Calculated properties

crystal; space group; method; μ_0M_s [T]; electron spin polarisation at ε_F [%]
monoclinic CoU2S5; #15; r2SCAN; 0.37; 100
tetragonal VFe2Pt; #123; r2SCAN; 0.63; -89